Computed values

When Cd on Al's site in Al2SbAs (space group P-4m2) (an ordered alloy) is calculated with r2SCAN+rVV10, the Bader charge on Cd for defect charge state q = -1 is 0.42 e.